Calculated properties

We ran HSE on AlSb$_{2}$Te$_{2}$BrCl$_{4}$ (C2/c, No. 15) and found that its calculated electronic band gap is 1.16 eV.
We ran HSE on monoclinic L-histidine (C$_{6}$H$_{9}$N$_{3}$O$_{2}$) and found that its calculated electronic band gap is 5.62 eV.